Calculated properties

| crystal | space group | functional | density [g/cc] | energy above the convex hull of competing phases [meV/atom] | electronic DOS g(E$_{F}$) [per eV per atom] |
|---|---|---|---|---|---|
| LiB | No. 166 | r²SCAN | 1.28 | 32 | 0.16 |